Simulation summary

SevenNet-l3i5 (machine-learned potential) run on Re5FeCo4 in P4/mmm finished: volume = 12.8 Å³ per atom
LDA run on hexagonal Sr3Mg3In2Ga in P-62m (remark: doubtful) finished: density of states within about 0.2 eV of the Fermi level = 0.626 states/eV per atom
BLYP run on monoclinic AgCu4NiSn2 in Pm, (010) plane strained biaxially by +1% finished: calculated band gap = 0.00 eV
vdW-DF-C09 run on In2Ga2SSe3 in Pm, -3.6% biaxial strain in the (001) plane, other dimensions held finished: electron effective mass = 0.18 electron masses